{"compound": "Ca-Mg-Au compound CaMg2Au", "space_group": "Cmcm", "system": "dilute V impurity", "method": "r²SCAN", "remark": "it replaces Mg; with a chemical potential of -0.05 eV for the replaced atom", "enthalpy of solution from the pure element [eV]": 1.32}
{"compound": "Ca2RuO4", "space_group": "P21/c", "system": "dilute Co solute", "method": "r²SCAN", "remark": "it replaces Ru; with a chemical potential of -0.4 eV for the replaced atom", "enthalpy of solution from the pure element [eV]": -0.86}
{"compound": "SRO (SrRuO3)", "space_group": "R-3c", "system": "dilute Ta impurity", "method": "r²SCAN", "remark": "it replaces Ru; with a chemical potential of -1.2 eV for the replaced atom", "enthalpy of solution from the pure element [eV]": -8.39}
{"compound": "La-Hf-Bi compound La3HfBi5", "space_group": "P63/mcm", "system": "dilute Y impurity", "method": "r2SCAN+rVV10", "remark": "it replaces La; with a chemical potential of -2.76 eV for the replaced atom", "enthalpy of solution from the pure element [eV]": -2.03}
{"compound": "Cu3Au-type Ni3Pt", "system": "dilute Fe impurity", "method": "r²SCAN", "remark": "it replaces Ni; with a chemical potential of -0.05 eV for the replaced atom", "enthalpy of solution from the pure element [eV]": -0.65}
{"compound": "Ca-Ni-Sn compound CaNi4Sn2", "space_group": "I4/mcm", "system": "dilute Al impurity", "method": "r²SCAN", "remark": "it replaces Sn; with a chemical potential of -0.72 eV for the replaced atom", "enthalpy of solution from the pure element [eV]": -1.04}
{"compound": "Sr-Al compound SrAl4", "space_group": "I4/mmm", "system": "dilute W impurity", "method": "r²SCAN", "remark": "it replaces Al; with a chemical potential of -0.2 eV for the replaced atom", "enthalpy of solution from the pure element [eV]": 1.07}
{"compound": "TaW7", "space_group": "Im-3m", "system": "dilute Si solute", "method": "r²SCAN", "remark": "it replaces W; with a chemical potential of 0.0 eV for the replaced atom", "enthalpy of solution from the pure element [eV]": 0.58}
{"compound": "titanium tantalum nitride (Ti7TaN8)", "space_group": "Fm-3m", "system": "dilute Zr impurity", "method": "r²SCAN", "remark": "it replaces Ta; with a chemical potential of -1.56 eV for the replaced atom", "enthalpy of solution from the pure element [eV]": -2.70}
{"compound": "Zr3GaC2", "space_group": "P63/mmc", "system": "dilute Cu solute", "method": "r²SCAN", "remark": "it replaces Ga; with a chemical potential of -0.84 eV for the replaced atom", "enthalpy of solution from the pure element [eV]": 1.00}
{"compound": "CoRu", "space_group": "Pmma", "system": "dilute Y solute", "method": "r²SCAN", "remark": "it replaces Ru; with a chemical potential of 0.0 eV for the replaced atom", "enthalpy of solution from the pure element [eV]": 0.73}
{"compound": "SbScSe", "space_group": "P4/nmm", "system": "dilute Ir impurity", "method": "r²SCAN", "remark": "it replaces Sb; with a chemical potential of 0.0 eV for the replaced atom", "enthalpy of solution from the pure element [eV]": 0.05}
{"compound": "titanium tantalum carbide (TiTaC2)", "space_group": "P4/mmm", "system": "dilute Rh impurity", "method": "r²SCAN", "remark": "it replaces Ti; with a chemical potential of -2.14 eV for the replaced atom", "enthalpy of solution from the pure element [eV]": 2.26}
{"compound": "L10 IrMn", "space_group": "P4/mmm", "system": "dilute Sc impurity", "method": "r²SCAN", "remark": "it replaces Mn; with a chemical potential of -0.91 eV for the replaced atom", "enthalpy of solution from the pure element [eV]": -1.26}
{"compound": "Sc3CoGa5", "space_group": "P-62m", "system": "dilute Cr solute", "method": "r²SCAN", "remark": "it replaces Co; with a chemical potential of -0.62 eV for the replaced atom", "enthalpy of solution from the pure element [eV]": 0.34}
{"compound": "scandium platinum silicide (Sc3PtSi3)", "space_group": "Pnma", "system": "dilute Bi impurity", "method": "r²SCAN", "remark": "it replaces Si; with a chemical potential of -1.2 eV for the replaced atom", "enthalpy of solution from the pure element [eV]": 0.31}
{"compound": "hexagonal tungsten carbide", "system": "dilute Sr at the W position (Sr_{W})", "method": "r²SCAN", "remark": "with a chemical potential of -0.35 eV for the replaced atom", "enthalpy of solution from the pure element [eV]": 8.44}
{"compound": "B33 nitinol", "system": "dilute Al impurity", "method": "r²SCAN", "remark": "it replaces Ti; with a chemical potential of -0.27 eV for the replaced atom", "enthalpy of solution from the pure element [eV]": -0.51}
{"compound": "Ba2Ir3O9", "space_group": "I23", "system": "dilute Al solute", "method": "r²SCAN", "remark": "it replaces Ir; with a chemical potential of -0.7 eV for the replaced atom", "enthalpy of solution from the pure element [eV]": -5.59}
{"compound": "Heusler Co2FeGe", "space_group": "Fm-3m", "system": "dilute Ag solute", "method": "r²SCAN", "remark": "it replaces Fe; with a chemical potential of -0.61 eV for the replaced atom", "enthalpy of solution from the pure element [eV]": 1.33}
{"compound": "Cr3B4", "space_group": "Immm", "system": "dilute Sn solute", "method": "r²SCAN", "remark": "it replaces Cr; with a chemical potential of -0.64 eV for the replaced atom", "enthalpy of solution from the pure element [eV]": 4.00}
{"compound": "barium ruthenium germanide (BaRu2Ge2)", "space_group": "Fddd", "system": "dilute P impurity", "method": "r²SCAN", "remark": "it replaces Ge; with a chemical potential of -1.17 eV for the replaced atom", "enthalpy of solution from the pure element [eV]": -2.63}
{"compound": "ordered TiGe1.5Si0.5", "space_group": "C2221", "system": "dilute B at the Si position (B_{Si})", "method": "r²SCAN", "remark": "with a chemical potential of -0.27 eV for the replaced atom", "enthalpy of solution from the pure element [eV]": 1.54}
{"compound": "Zr-Ni-Zn compound ZrNi2Zn20", "space_group": "Fd-3m", "system": "dilute Sn impurity", "method": "r²SCAN", "remark": "it replaces Zn; with a chemical potential of -0.14 eV for the replaced atom", "enthalpy of solution from the pure element [eV]": 0.11}
{"compound": "ordered TiGe0.125Si0.875", "space_group": "P-1", "system": "dilute Ir impurity", "method": "r²SCAN", "remark": "it replaces Ge; with a chemical potential of 0.0 eV for the replaced atom", "enthalpy of solution from the pure element [eV]": 0.25}
{"compound": "anti-CdI2-type silver subfluoride", "system": "dilute Mg at the Ag position (Mg_{Ag})", "method": "r²SCAN", "remark": "with a chemical potential of -0.2 eV for the replaced atom", "enthalpy of solution from the pure element [eV]": -3.27}
{"compound": "chromium germanide (Cr5Ge3)", "space_group": "I4/mcm", "system": "dilute Sn impurity", "method": "r²SCAN", "remark": "it replaces Ge; with a chemical potential of -0.03 eV for the replaced atom", "enthalpy of solution from the pure element [eV]": 0.76}
{"compound": "bcc tantalum", "system": "dilute Al impurity", "method": "r²SCAN", "remark": "it replaces Ta", "enthalpy of solution from the pure element [eV]": -0.42, "enthalpy of solution at saturation [eV]": 0.56, "solute relaxation volume [Å³ per solute atom]": -2.3, "strongest impurity–vacancy binding energy (vacancy on a neighbouring site) [eV]": 0.45}
{"compound": "Ca5Ir3O12", "space_group": "P-62m", "system": "dilute Cu solute", "method": "r²SCAN", "remark": "it replaces Ir; with a chemical potential of -1.1 eV for the replaced atom", "enthalpy of solution from the pure element [eV]": 0.01}
{"compound": "Fe-Pt compound Fe4Pt", "space_group": "I4/m", "system": "dilute S impurity", "method": "r²SCAN", "remark": "it replaces Fe; with a chemical potential of -0.06 eV for the replaced atom", "enthalpy of solution from the pure element [eV]": 0.81}
{"compound": "C54 titanium disilicide", "space_group": "Fddd", "system": "dilute Se impurity", "method": "r²SCAN", "remark": "it replaces Si; with a chemical potential of 0.0 eV for the replaced atom", "enthalpy of solution from the pure element [eV]": 0.12}
{"compound": "hafnium palladium antimonide (Hf2PdSb3)", "space_group": "P-4m2", "system": "dilute Rh impurity", "method": "r²SCAN", "remark": "it replaces Pd; with a chemical potential of -1.09 eV for the replaced atom", "enthalpy of solution from the pure element [eV]": -0.89}